1. c-Si, iron–hydrogen defect pair (Feᵢ–Hᵢ), charge +2, spin 3/2, about Cs symmetry, nucleus: Si with 4 Si at 2.34 to 2.36 Å, 4.79 Å from the atom with the most spin, mean of 2 alike: DD-PBE0 on HSE06 geometries (remark: the isotropic part lacks core polarization) Fermi-contact hyperfine coupling a for silicon-29 -1.22 MHz, axial spin-dipolar term b of the ²⁹Si A-tensor (A∥ = a_iso + 2b) -1.13 MHz
2. initially bare Al(110), after adsorbing 2.2 Br per nm², 0.90 nm² cell: r2SCAN+rVV10 total number of ruptured back bonds in the cell 0.0